Within EAM (force field), Pd₂PtCu₂ (Pm) is found to have a S-wave velocity of the polycrystalline material of 1.919 km/s and a θ_D^el of 268.9 K.

Within MS-PBEl, Na at the Ca position (Na_Ca) (9-fold site) in Ca₂MgAsSb (Cmc2₁) (1 out of 12) is found to have a calculated widest gap in the density of states around E_F of 1.296 eV and a calculated energy gap between occupied and unoccupied states of 0.000 eV.

Within GGA-PBEsol, the (110) surface of RuRh3 (P4/mmm) (3.8 Å film) is found to have a N(E) within ~0.2 eV of E_F of 1.977 states/eV per atom.

A neutral Si interstitial (Siᵢ) in BaSi₆ (Cmcm) (28 atoms/cell) was studied in HSE, where its N(E) within ~0.4 eV of E_F equals 0.276 states/eV per atom.

Within HSE, Sb substituting for Ta in Ta2NbN3 (P63/mmc) (1 in 16) is found to have a N(E) within ~0.4 eV of E_F of 0.203 states/eV per atom.

Within BEEF-vdW, Ge at the O position (Ge_O) (site 3 of 4) in TaVO₅ (Pnma) (1 out of 20) (remark: doubtful: differences from other cells or methods may come from unequal k-meshes, smearings or other settings) is found to have a largest local magnetic moment (spin contribution) of 1.340 μB.

Within PBEsol+DMFT, Re at the Si position (Re_Si) in CsCl-type ruthenium monosilicide (Pm-3m) (1 out of 16) is found to have a largest persistent d-electron local moment in the paramagnet of 0.044 μB and a max. instantaneous d moment of 1.421 μB.

Within HSE, VNiGe (Pnma) is found to have a calculated electronic band gap of 0.0 eV.

Within PET-MAD-S 1.6 (machine-learned potential), Pd₂Au₈Al (C2/m) is found to have a ΔH_f of -0.1 eV/atom.

The (10-10) facet of Sc₃IrO (R-3c) (3.5 Å thick film) was studied in GGA-PBEsol, where its WF equals 2.9 eV.

Within PET-MAD-S 1.6 (machine-learned potential), Y3PdAg2 (P4/mmm) is found to have a frequency of the lowest Γ-point optical mode (negative values denote imaginary frequencies) of 55.51 cm⁻¹.

Within r²SCAN, Ba₃FeRuO₈ (R3m) (remark: doubtful: the average over energy may be far from the value at the Fermi level itself, and can even change the other way) is found to have a N(E) within ~0.4 eV of E_F of 0.391 states/eV per atom.

Within optB88-vdW, Ni₂AuAgSn₄ (C2/m) is found to have a N(E) within ~0.4 eV of E_F of 0.465 states/eV per atom.

Cl at the O position (Cl_O) in CdCoC₂O₆ (R-3) (1 out of 24) was studied in r²SCAN, where its total spin moment m_s of the cell equals 11 μB and its largest local magnetic moment (spin contribution) equals 2.655 μB.

La₂PtSe (R-3m) was studied in GGA-PBEsol, where its N(E) within ~0.2 eV of E_F equals 0.644 states/eV per atom, its VRH shear modulus G equals 26.98 GPa, its E_VRH equals 71.89 GPa, its elastic modulus C11 equals 106.3 GPa, its elastic modulus C12 equals 45.67 GPa and its elastic modulus C13 equals 55.05 GPa.

Within revTPSS, the (11-20) facet of 2H-aluminum monophosphide (11.6 Å thick film) is found to have an E_vac − E_CBM of 3.9 eV.